HSE predicts that Ca₂AgGa (No. 225) has a lowest zone-center optical phonon frequency (negative if imaginary) of 62.52 cm-1.
GGA-PBEsol gives Hg₄MgSe₄Te (No. 44) a lowest zone-center optical phonon frequency (negative if imaginary) of 17.40 cm-1.
HSE12s+SOC predicts that ZrZnPb₂ (No. 123) (at 1.5 GPa) has a lowest zone-center optical phonon frequency (negative if imaginary) of 54.90 cm-1.
r²SCAN gives Ba₂NbSnO₆ (No. 225) a lowest zone-center optical phonon frequency (negative if imaginary) of -94.74 cm-1.
r²SCAN+D3(BJ) gives Hf₂SnS₂Se₄ (No. 156) (-1% uniaxial strain along [11-20]) a lowest zone-center optical phonon frequency (negative if imaginary) of 17.32 cm-1.
r²SCAN+rVV10 gives hexagonal molybdenum ditelluride (+0.5% uniaxial strain along [11-20]) a lowest zone-center optical phonon frequency (negative if imaginary) of 23.38 cm-1.
PET-MAD-S 1.6 (machine-learned potential) gives ordered AlSb₀.₇₅As₀.₂₅ (No. 166) (at 3 GPa) a lowest zone-center optical phonon frequency (negative if imaginary) of 61.37 cm-1.
GGA-PBEsol gives Fe₃Ge (No. 221) a lowest zone-center optical phonon frequency (negative if imaginary) of 172.1 cm-1.
HISS predicts that kotulskite (palladium monotelluride) (No. 194) has a lowest zone-center optical phonon frequency (negative if imaginary) of 78.56 cm-1.
PET-MAD-S 1.6 (machine-learned potential) predicts that In₂GaSb₃ (No. 36) has a lowest zone-center optical phonon frequency (negative if imaginary) of 32.81 cm-1, an average κ_L at 300 K of 8.814 W/m-K and an orientation-averaged phonon thermal conductivity at 300 K for isotopically pure material of 8.865 W/m-K.
HSE gives AuCoS₂ (No. 166) a lowest zone-center optical phonon frequency (negative if imaginary) of 94.06 cm-1.
r²SCAN predicts that Hf₂MnRu (No. 225) (on the lattice of Ta2MnRu) has a lowest zone-center optical phonon frequency (negative if imaginary) of 181.9 cm-1.